DFT results

Task: estimate the HSE06 on r²SCAN geometries result for an O atom (bonded to 1 In and 2 Ga; 2.92 Å from the defect) at interstitial H (charge -1; as H on metal; nearest metals Zn at 1.7 Å, In at 2.1 Å, Zn at 2.9 Å, In at 2.9 Å and Ga at 3.3 Å) in low-density a-InGaZnO₄ (ρ = 4.75 g/cm³) (remark: such values missed their lab check; a learned potential made the glass; usually not the lowest form at this charge).
Answer: ¹⁷O quadrupole coupling constant (C_Q) 5.44 MHz